First-principles data

gaseous Zr(OMe)4(OH2), name: aquatetramethoxozirconium by ωB97X-D3(BJ) -> center-to-ligand d_min(Zr–O) 1.928 angstrom, center-to-ligand d_max(Zr–O) 2.436 angstrom, θ_min(O–Zr–O) 73 deg, largest ∠O–Zr–O 170 deg
gaseous Zr(OMe)4(OMe2) by PBE0-D3(BJ) -> min. d(Zr-O) (central atom–ligand) 1.924 angstrom, r_max(Zr–O), central atom to ligand 2.450 angstrom, intrinsic atomic orbital charge on the central Zr 1.61 e, atoms-in-molecules (AIM) charge of the central Zr atom 2.66 e
ZrO2 (P42/nmc, No. 137), tetragonal structure, in shear on (010) along [001], other stresses relaxed by r²SCAN -> shortest Zr–O bond length at peak stress among bonds present in the unstrained crystal 2.06 angstrom, maximum Zr–O bond length at peak stress (bonds as defined in the unstrained crystal) 2.55 angstrom
gaseous Zr(OH)4⁺, doublet, cation of: tetrahydroxozirconium by ωB97X-D3(BJ) -> center-to-ligand d_min(Zr–O) 1.879 angstrom, center-to-ligand d_max(Zr–O) 2.045 angstrom, θ_min(O–Zr–O) 67 deg, largest ∠O–Zr–O 119 deg